compound, space group, system, functional, remark, result
CCHCHCC on Al/Ir-terminated IrAl(110) with 15.6 preadsorbed Al atoms/nm², -, A = 1.02 nm², rev-vdW-DF2, the surface itself rearranges, "minimum bond length from adsorbed-species carbon to surface aluminum 1.86 angstrom; r_max(C–C), adsorbate-internal bonds 1.48 angstrom; intramolecular C–H bond length of the adsorbed species 1.10 angstrom"
bare Al(111), -, "reaction Cl* + SiH3* → SiH3Cl (ligand's removal by a reducing agent's fragment; following SiH3Cl → SiH3* + Cl*; the grafted Si is bonded to one Al of the surface), 1.10 nm² cell", r2SCAN+rVV10, not checked against measurements, reaction barrier 1.15 eV
rearranged bare monoclinic ZrO2(001) after adsorption of 0.9 HF/nm², -, cell area 1.07 nm², r2SCAN+rVV10, -, total number of ruptured back bonds in the cell 0
"SiO2 (amorphous, dried, strained and exposed Si, free OH: 1.4/nm²)", -, "Si atom (bonded to 2 H and 2 N) of intact adsorbed SiH2(NHtBu)2, θ = 0.69 nm⁻²", PBEsol ΔSCF on r2SCAN+rVV10 geometries, "its lab check passed, but had no case like this; one small patch, and a learned potential made the glass; the surface is metastable, as it has a lower form", binding energy Eb of the silicon 2p3/2 level with respect to the vacuum level of the surface without adsorbates (calibrated to one measured line) 107.69 eV; Si 2p3/2 binding energy shift relative to the substrate peak -0.88 eV
monoclinic hafnium oxide, "P21/c, monoclinic", "Sn substituting for Hf next to Zr substituting for Hf (Sn_Hf–Zr_Hf), -1 charge state, S = 1/2, symmetry close to C1", PBEsol on HSE06 geometries, this charge is never the stable one, total hafnium spin population 0.10 electrons; total oxygen spin population 0.52 electrons; total tin spin population 0.35 electrons; total zirconium spin population 0.02 electrons
p(2×2) buckled-dimer reconstruction of clean Ge(100), -, "band of the skeletal bend at N bonded to two C and Ge (mixed with the Ge-N stretch of N bonded to two C and Ge; motion of the slab's own bonds; one mode per cell) at the reacting site after the step SiMe3(NMe2) → SiMe3* + NMe2*, simulation cell of 1.3 nm²", r2SCAN+rVV10, the product may have lower forms, ω_harm 355 cm^-1; harmonic frequency with H replaced by D 310 cm^-1
amorphous In-Ga-Zn oxide (In:Ga:Zn = 2:3:1), -, "O atom (neighbours Ga at 1.88 Å (which has 4 O), In at 2.13 Å (5 O), In at 2.17 Å (6 O); 2.78 Å from the defect) at an O vacancy (charge +2; the missing O was bonded to 2 In, 1 Ga and 1 Zn; nearest metals In at 2.0 Å, Zn at 2.0 Å, In at 2.4 Å, Ga at 2.6 Å and Ga at 3.6 Å)", r2SCAN with a full core hole, such values missed their lab check; a learned potential made the glass, defect-induced shift of the same atom's O K-edge onset -0.41 eV; shift of the intensity-weighted mean energy of the O K-edge absorption vs. the same atom with the defect absent -0.12 eV
a-InZnO (In:Zn = 5:1), -, "O atom (bonded to 4 In; 2.74 Å from the defect) at interstitial H (charge +1; as a hydroxyl; nearest metals Zn at 2.5 Å, Zn at 2.5 Å, In at 2.7 Å, In at 2.7 Å and In at 2.8 Å)", HSE06 on r2SCAN geometries, such values missed their lab check; a learned potential made the glass, ¹⁷O quadrupolar coupling constant C_Q -1.28 MHz